formula & system & method & remark & minimum eigenvalue of the elastic dipole tensor P(q = -1), electron chemical potential at the VBM (positive for a defect that expands the host) [eV] & P_2 (principal elastic dipole components ordered P_1 ≤ P_2 ≤ P_3, positive = expansive), q = -1, E_F = E_VBM [eV] & largest principal value of the elastic dipole tensor in charge state -1 with the Fermi level at the VBM (positive for lattice expansion) [eV] \\
\hline
α-quartz silica & Hf replacing Si complexed with Mg replacing Si, ground-state structure at each charge state q & r²SCAN & the supercell may bias an open shell's anisotropy; depends on the cell's size; not checked against measurements & -8.3 & 5.9 & 20.2 \\